Calculated properties

| Compound | Space group | Method | Shear modulus [GPa] | Elastic modulus (E) [GPa] |
|---|---|---|---|---|
| SrMgFe4O7 | Cc | r²SCAN+U | 41 | 109 |
| B20 RuGe | - | DFT-PBEsol | 90 | 234 |